HSE06 gives Cd on the Ga site in zinc-blende GaAs (F-43m, No. 216) (ground-state structure at each charge state q) a triply degenerate eigenvalue of the elastic dipole tensor (q = -1, E$_{F}$ = E$_{v}$, > 0 for dilatation of the crystal) of 4.3 eV.
DD-r2SCAN gives Sn on P's site in zinc-blende GaP (F-43m) (in its lowest form at each charge) (remark: not checked against measurements) a triply degenerate eigenvalue of the elastic dipole tensor (q = -1, E$_{F}$ = E$_{v}$, > 0 for dilatation of the crystal) of 8.7 eV.